When C$_4$H$_{12}$N$_2$S$_2$Zn [No. 15] is calculated with r²SCAN+rVV10, the 2p orbital population per C atom (occupied states) is 2.9, the mean energy of the filled carbon 2p states measured from the valence band edge is -5.53 eV, the 3p orbital population per S atom (occupied states) is 4.6 and the mean energy of the filled sulfur 3p states measured from the valence band edge is -1.54 eV.
We ran r2SCAN on NiZn$_2$ [No. 62] and found that its 3d orbital population per Ni atom (occupied states) is 9.1, its Ni 3d-band center vs. E$_F$ (occupied states) is -1.77 eV, its 3d orbital population per Zn atom (occupied states) is 10 and its Zn 3d-band center vs. E$_F$ (occupied states) is -7.69 eV.
We ran r²SCAN+rVV10 on C$_{19}$H$_{12}$INO [No. 4] and found that its 2p orbital population per C atom (occupied states) is 2.8, its mean energy of the filled carbon 2p states measured from the valence band edge is -4.86 eV, its 1s orbital population per H atom (occupied states) is 0.7, its mean energy of the filled hydrogen 1s states measured from the valence band edge is -5.88 eV, its 2p orbital population per O atom (occupied states) is 4.5 and its mean energy of the filled oxygen 2p states measured from the valence band edge is -2.37 eV.
When C14H13CuN2O6P [P-1] is calculated with r²SCAN+rVV10, the 2p orbital population per C atom (occupied states) is 2.7, the mean energy of the filled carbon 2p states measured from the valence band edge is -5.26 eV, the 3p orbital population per P atom (occupied states) is 1.2, the mean energy of the filled phosphorus 3p states measured from the valence band edge is -5.84 eV, the 2p orbital population per O atom (occupied states) is 4.9 and the mean energy of the filled oxygen 2p states measured from the valence band edge is -3.45 eV.
We ran r2SCAN on LaYPd2In4 [Amm2] and found that its 5d orbital population per La atom (occupied states) is 2.2, its La 5d-band center vs. E$_F$ (occupied states) is -2.31 eV, its 4f orbital population per La atom (occupied states) is 0.2, its La 4f-band center vs. E$_F$ (occupied states) is -1.80 eV, its 4d orbital population per Y atom (occupied states) is 1.9 and its Y 4d-band center vs. E$_F$ (occupied states) is -2.17 eV.
We ran r²SCAN+U+rVV10 on Br$_6$K$_2$Mn [No. 14] and found that its 3p orbital population per K atom (occupied states) is 6.0, its mean energy of the filled potassium 3p states measured from the valence band edge is -12.15 eV, its 3d orbital population per Mn atom (occupied states) is 5.2, its mean energy of the filled manganese 3d states measured from the valence band edge is -3.97 eV, its 4p orbital population per Br atom (occupied states) is 5.5 and its mean energy of the filled bromine 4p states measured from the valence band edge is -1.60 eV.
We ran r²SCAN+rVV10 on C$_{12}$H$_9$ClN$_2$S [No. 2] and found that its 2p orbital population per C atom (occupied states) is 2.8, its mean energy of the filled carbon 2p states measured from the valence band edge is -5.42 eV, its 1s orbital population per H atom (occupied states) is 0.7, its mean energy of the filled hydrogen 1s states measured from the valence band edge is -6.32 eV, its 2p orbital population per N atom (occupied states) is 3.4 and its mean energy of the filled nitrogen 2p states measured from the valence band edge is -5.23 eV.
When CaGa$_2$Pd$_2$ [No. 139] is calculated with r2SCAN, the 4d orbital population per Pd atom (occupied states) is 9.3, the Pd 4d-band center vs. E$_F$ (occupied states) is -3.48 eV, the 4s orbital population per Ga atom (occupied states) is 1.3, the Ga 4s-band center vs. E$_F$ (occupied states) is -6.72 eV, the 4p orbital population per Ga atom (occupied states) is 2.4 and the Ga 4p-band center vs. E$_F$ (occupied states) is -2.87 eV.
We ran r2SCAN on CuMg$_{14}$Ni [No. 38] and found that its 3d orbital population per Ni atom (occupied states) is 9.1, its Ni 3d-band center vs. E$_F$ (occupied states) is -1.36 eV, its 3d orbital population per Cu atom (occupied states) is 9.9 and its Cu 3d-band center vs. E$_F$ (occupied states) is -3.07 eV.
We ran r2SCAN on B$_6$Nb$_2$TaTi$_2$ [No. 65] and found that its 3d orbital population per Ti atom (occupied states) is 2.9, its Ti 3d-band center vs. E$_F$ (occupied states) is -2.16 eV, its 5d orbital population per Ta atom (occupied states) is 3.9, its Ta 5d-band center vs. E$_F$ (occupied states) is -4.21 eV, its 4d orbital population per Nb atom (occupied states) is 4.1 and its Nb 4d-band center vs. E$_F$ (occupied states) is -2.69 eV.
We ran r²SCAN+rVV10 on Cl$_8$Cs$_3$LiMg$_2$ [No. 164] and found that its 5p orbital population per Cs atom (occupied states) is 6.0, its mean energy of the filled cesium 5p states measured from the valence band edge is -5.68 eV, its 3p orbital population per Cl atom (occupied states) is 5.8 and its mean energy of the filled chlorine 3p states measured from the valence band edge is -0.88 eV.
When Cs$_2$Ni$_3$S$_4$ [No. 69] is calculated with r2SCAN, the 5p orbital population per Cs atom (occupied states) is 6.0, the mean energy of the filled cesium 5p states measured from the valence band edge is -8.97 eV, the 3d orbital population per Ni atom (occupied states) is 8.7, the mean energy of the filled nickel 3d states measured from the valence band edge is -1.45 eV, the 3p orbital population per S atom (occupied states) is 4.8 and the mean energy of the filled sulfur 3p states measured from the valence band edge is -3.61 eV.
We ran r2SCAN on B$_6$Ba$_2$O$_{12}$Pb [No. 167] and found that its 5p orbital population per Ba atom (occupied states) is 5.9, its mean energy of the filled barium 5p states measured from the valence band edge is -10.78 eV, its 6s orbital population per Pb atom (occupied states) is 1.9, its mean energy of the filled lead 6s states measured from the valence band edge is -4.94 eV, its 6p orbital population per Pb atom (occupied states) is 0.8 and its mean energy of the filled lead 6p states measured from the valence band edge is -3.38 eV.
We ran r²SCAN+rVV10 on MnTe$_6$V$_2$ [No. 12] and found that its 3d orbital population per Mn atom (occupied states) is 5.5, its Mn 3d-band center vs. E$_F$ (occupied states) is -3.35 eV, its 3d orbital population per V atom (occupied states) is 3.9, its V 3d-band center vs. E$_F$ (occupied states) is -1.77 eV, its 5s orbital population per Te atom (occupied states) is 1.9 and its Te 5s-band center vs. E$_F$ (occupied states) is -11.22 eV.
We ran r²SCAN+rVV10 on C$_{15}$H$_6$F$_4$Hg$_2$N$_2$O [No. 4] and found that its 5d orbital population per Hg atom (occupied states) is 9.8, its mean energy of the filled mercury 5d states measured from the valence band edge is -5.75 eV, its 2p orbital population per C atom (occupied states) is 2.7, its mean energy of the filled carbon 2p states measured from the valence band edge is -4.48 eV, its 2p orbital population per O atom (occupied states) is 4.6 and its mean energy of the filled oxygen 2p states measured from the valence band edge is -3.23 eV.
When LaBiAl2O6 [Imm2] is calculated with r2SCAN, the 5d orbital population per La atom (occupied states) is 1.1, the mean energy of the filled lanthanum 5d states measured from the valence band edge is -2.78 eV, the 4f orbital population per La atom (occupied states) is 0.2, the mean energy of the filled lanthanum 4f states measured from the valence band edge is -1.75 eV, the 6s orbital population per Bi atom (occupied states) is 1.7 and the mean energy of the filled bismuth 6s states measured from the valence band edge is -8.01 eV.
We ran r2SCAN on Lu3BC3 [Cmcm] and found that its 5d orbital population per Lu atom (occupied states) is 1.9, its 4f orbital population per Lu atom (occupied states) is 14, its Lu 4f-band center vs. E$_F$ (occupied states) is -4.18 eV, its 2p orbital population per B atom (occupied states) is 2.3, its 2p orbital population per C atom (occupied states) is 3.4 and its C 2p-band center vs. E$_F$ (occupied states) is -2.91 eV.
We ran r²SCAN+rVV10 on AlH5C6OCl2 [P-1] and found that its 3p orbital population per Al atom (occupied states) is 0.8, its mean energy of the filled aluminum 3p states measured from the valence band edge is -4.50 eV, its 1s orbital population per H atom (occupied states) is 0.7, its mean energy of the filled hydrogen 1s states measured from the valence band edge is -5.62 eV, its 2p orbital population per C atom (occupied states) is 2.8 and its mean energy of the filled carbon 2p states measured from the valence band edge is -4.49 eV.
When (H3O)2HfF6 [C2/c] is calculated with r²SCAN+rVV10, the 5d orbital population per Hf atom (occupied states) is 1.4, the mean energy of the filled hafnium 5d states measured from the valence band edge is -2.79 eV, the 2p orbital population per O atom (occupied states) is 5.0, the mean energy of the filled oxygen 2p states measured from the valence band edge is -3.87 eV, the 1s orbital population per H atom (occupied states) is 0.4 and the mean energy of the filled hydrogen 1s states measured from the valence band edge is -6.36 eV.
When BrLiO$_2$Te [No. 11] is calculated with r²SCAN+rVV10, the 5s orbital population per Te atom (occupied states) is 1.5, the mean energy of the filled tellurium 5s states measured from the valence band edge is -9.14 eV, the 5p orbital population per Te atom (occupied states) is 1.9, the mean energy of the filled tellurium 5p states measured from the valence band edge is -5.06 eV, the 4p orbital population per Br atom (occupied states) is 5.5 and the mean energy of the filled bromine 4p states measured from the valence band edge is -1.55 eV.
When C$_{16}$H$_{12}$BClN$_2$ [No. 4] is calculated with r²SCAN+rVV10, the 2p orbital population per N atom (occupied states) is 3.8, the mean energy of the filled nitrogen 2p states measured from the valence band edge is -6.47 eV, the 3p orbital population per Cl atom (occupied states) is 5.1 and the mean energy of the filled chlorine 3p states measured from the valence band edge is -4.90 eV.
We ran r²SCAN+rVV10 on Bi2O2ICl [P4mm] and found that its 5p orbital population per I atom (occupied states) is 5.3, its mean energy of the filled iodine 5p states measured from the valence band edge is -1.33 eV, its 3p orbital population per Cl atom (occupied states) is 5.5 and its mean energy of the filled chlorine 3p states measured from the valence band edge is -2.32 eV.
We ran r2SCAN on AuS$_3$Se$_4$Y$_8$ [No. 166] and found that its 4d orbital population per Y atom (occupied states) is 2.2, its 5d orbital population per Au atom (occupied states) is 9.4, its Au 5d-band center vs. E$_F$ (occupied states) is -5.55 eV, its 4p orbital population per Se atom (occupied states) is 4.6, its Se 4p-band center vs. E$_F$ (occupied states) is -4.92 eV and its 3p orbital population per S atom (occupied states) is 4.6.
When AgCuGa$_2$Sc$_4$ [No. 166] is calculated with r2SCAN, the 4s orbital population per Ga atom (occupied states) is 1.3, the Ga 4s-band center vs. E$_F$ (occupied states) is -6.61 eV, the 4p orbital population per Ga atom (occupied states) is 2.9 and the Ga 4p-band center vs. E$_F$ (occupied states) is -2.21 eV.
We ran r2SCAN on Y2Pt4ZnGe3 [P-4m2] and found that its 4s orbital population per Ge atom (occupied states) is 1.4, its Ge 4s-band center vs. E$_F$ (occupied states) is -9.66 eV, its 4p orbital population per Ge atom (occupied states) is 3.0 and its Ge 4p-band center vs. E$_F$ (occupied states) is -4.11 eV.
We ran r2SCAN on LiO$_8$V$_3$ [No. 11] and found that its 3d orbital population per V atom (occupied states) is 2.9, its mean energy of the filled vanadium 3d states measured from the valence band edge is -3.30 eV, its 2p orbital population per O atom (occupied states) is 4.7 and its mean energy of the filled oxygen 2p states measured from the valence band edge is -2.37 eV.
We ran r²SCAN+rVV10 on Ag$_2$AlGeTe$_4$ [No. 31] and found that its 5s orbital population per Te atom (occupied states) is 1.7, its Te 5s-band center vs. E$_F$ (occupied states) is -11.76 eV, its 5p orbital population per Te atom (occupied states) is 4.4 and its Te 5p-band center vs. E$_F$ (occupied states) is -3.15 eV.
We ran r²SCAN+rVV10 on C$_6$H$_6$N$_2$O$_3$ [No. 2] and found that its 2p orbital population per N atom (occupied states) is 3.7 and its mean energy of the filled nitrogen 2p states measured from the valence band edge is -5.95 eV.
When HfNiAl2 [P4/mmm] is calculated with r2SCAN, the 5d orbital population per Hf atom (occupied states) is 3.3, the Hf 5d-band center vs. E$_F$ (occupied states) is -1.91 eV, the 3d orbital population per Ni atom (occupied states) is 9.0, the Ni 3d-band center vs. E$_F$ (occupied states) is -2.24 eV, the 3p orbital population per Al atom (occupied states) is 2.3 and the Al 3p-band center vs. E$_F$ (occupied states) is -3.71 eV.
We ran r²SCAN+rVV10 on C14H9BrO3S [P21] and found that its 3p orbital population per S atom (occupied states) is 3.6, its mean energy of the filled sulfur 3p states measured from the valence band edge is -3.55 eV, its 4p orbital population per Br atom (occupied states) is 5.0 and its mean energy of the filled bromine 4p states measured from the valence band edge is -2.99 eV.
We ran r2SCAN on Rb2AgInF6 [Fm-3m] and found that its 5p orbital population per In atom (occupied states) is 0.5, its mean energy of the filled indium 5p states measured from the valence band edge is -4.98 eV, its 2p orbital population per F atom (occupied states) is 5.7 and its mean energy of the filled fluorine 2p states measured from the valence band edge is -3.86 eV.
We ran r²SCAN+rVV10 on LaSbSe [No. 129] and found that its 5d orbital population per La atom (occupied states) is 1.9, its 4f orbital population per La atom (occupied states) is 0.2, its La 4f-band center vs. E$_F$ (occupied states) is -1.74 eV, its 5s orbital population per Sb atom (occupied states) is 1.6, its Sb 5s-band center vs. E$_F$ (occupied states) is -9.04 eV and its 5p orbital population per Sb atom (occupied states) is 3.3.